DFT results

V<sub>3</sub>Re<sub>4</sub>N<sub>5</sub> (P-6m2, No. 187), rich: Re by DFT (r2SCAN) -> surface energy of the most stable facet and termination in the Re-rich limit 1.27 J/m², work function of the most stable termination of the lowest-energy surface in the Re-rich limit 5.87 eV